Computed values

Crystal & Space group & System & Method & Frequency below which heat is carried in 100 nm grains (50%) [cm-1] & Frequency below which heat is carried in 100 nm grains (90%) [cm-1] \\
\hline
cubic Sr$_{4}$P$_{2}$Se & Fd$\bar{3}$m & at T = 300 K & r2SCAN+rVV10 & 55 & 116 \\
HgGa4P4Se & R3m & at 600 K & r2SCAN meta-GGA & 92 & 152 \\
trigonal CoRhAsO$_{6}$ & P$\bar{3}$1c & at T = 300 K & r2SCAN+U & 113 & 232 \\
monoclinic LaBi$_{3}$S$_{6}$ & P2$_{1}$/m & at T = 600 K & r2SCAN+rVV10 & 37 & 123 \\
ZnIr2Te4 & Fd-3m & at 300 K & r2SCAN+rVV10 & 54 & 136 \\
La2Al2GeS8 & Cmc21 & at 300 K & r2SCAN meta-GGA & 46 & 162 \\
Nb2PtSe2S4 & C2/m & at 600 K & r2SCAN+rVV10 & 79 & 199 \\
ZnPdTeO6 & P-31c & at 300 K & r2SCAN meta-GGA & 94 & 253 \\
tetragonal Ba$_{2}$CaCr$_{2}$O$_{6}$ & I4/mmm & at T = 600 K & r2SCAN+U & 81 & 334 \\
orthorhombic Zn$_{2}$PtO$_{4}$ & Imma & at T = 300 K & r2SCAN meta-GGA & 80 & 230 \\
monoclinic Ga$_{2}$AlAsTe$_{3}$ & Cm & at T = 300 K & r2SCAN+rVV10 & 55 & 100 \\
orthorhombic Cs$_{2}$MnTiSe$_{4}$ & Fddd & at T = 300 K & r2SCAN+rVV10 & 39 & 137 \\
monoclinic GeAsP & C2 & at T = 600 K & r2SCAN+rVV10 & 52 & 106 \\
monoclinic Bi$_{2}$MgHfO$_{6}$ & P2$_{1}$/c & at T = 300 K & r2SCAN meta-GGA & 52 & 243 \\
monoclinic Cu$_{2}$Ti$_{3}$O$_{8}$ & C2/m & at T = 300 K & r2SCAN meta-GGA & 88 & 263 \\
Y2IrO6 & P21/c & at 600 K & r2SCAN meta-GGA & 55 & 235 \\
tetragonal BiOBr & - & at T = 300 K & r2SCAN+rVV10 & 57 & 304 \\
cristobalite-type BAsO$_{4}$ & - & at T = 300 K & r2SCAN meta-GGA & 123 & 225 \\
rhombohedral ZnMnTe$_{2}$ & R3m & at T = 300 K & r2SCAN+rVV10 & 44 & 89 \\
hexagonal Al1 Mn1 S7 Sm3 & P6₃, hexagonal & at 300 K & r2SCAN meta-GGA & 40 & 112 \\
trigonal BaMoSbO$_{6}$ & P312 & at T = 300 K & r2SCAN+U & 62 & 264 \\
orthorhombic MgZn$_{2}$S$_{3}$ & Imm2 & at T = 600 K & r2SCAN meta-GGA & 62 & 137 \\
rhombohedral Ni$_{5}$O$_{8}$ & R$\bar{3}$m & at T = 300 K & r2SCAN+U & 136 & 350 \\
rhombohedral HgCd$_{4}$Se$_{5}$ & R3m & at T = 300 K & r2SCAN+rVV10 & 41 & 101 \\